Computed values

[DFT (PBEsol)] hexagonal Ta4AuC2 (P6_3/mmc): calculated band gap = 0.00 eV
[r2SCAN meta-GGA] cubic Pt3Sb (Pm-3m): theoretical density = 17.59 g/cm^3, formation energy with respect to competing phases = 176 meV per atom, E_coh = 4.98 eV atom⁻¹, electronic density of states at the Fermi level N(E_F) = 1.13 per eV per atom
[the study of adsorption in HSE06 (starting from r2SCAN's structures)] wurtzite GeSi (P63mc), (21-30) surface, slab: large: CO adsorption energy (HSE06) = -0.61 eV
[r2SCAN meta-GGA] NiB (Cmcm), (111) surface (remark: on (111), with the saddle 0.02 eV below the gas): r2SCAN activation energy for H2S dissociation from the gas phase = 0.00 eV
[r2SCAN+rVV10] K3Na2In4I9 (Immm): mean atomic volume = 37.9 Å^3/atom
[HSE06 hybrid DFT] monoclinic Ga14RuSiN16 (Cm): calculated band gap = 1.16 eV
[r2SCAN meta-GGA] tetragonal Be2GeO4 (I-42d), (101) surface: surface formation energy = 1.27 J m-2
[r2SCAN+rVV10] rhombohedral thorium nitride fluoride (ThNF) (R-3m): total magnetic moment per atom = 0.00 μ_B/atom